Calculated properties

tetragonal Ca2TiO2S2 (I4/mmm, tetragonal) by r2SCAN → magnetic moment per atom 0.00 μB/atom
rhombohedral BaAl2O(BO3)2 (R32, rhombohedral) by HSE06 → magnetic moment per atom 0.00 μB/atom
tetragonal Ti4Nb3Sn (P4/mmm, tetragonal) by PBE → magnetic moment per atom 0.00 μB/atom
NaTlIn (P63mc) by r2SCAN → magnetic moment per atom 0.00 μB/atom
CsYSn2S6 (P63/mcm) by PBE → magnetic moment per atom 0.00 μB/atom
tetragonal Bi2AuO4Br (P4/mbm, tetragonal) by r2SCAN+rVV10 → magnetic moment per atom 0.00 μB/atom
tetragonal Li2BeSiO4 (I-4, tetragonal) by r2SCANh → magnetic moment per atom 0.00 μB/atom
tetragonal BaCrF4 (I4/mcm, tetragonal) by r2SCAN+U (remark: the magnetic order is undecided) → magnetic moment per atom 0.67 μB/atom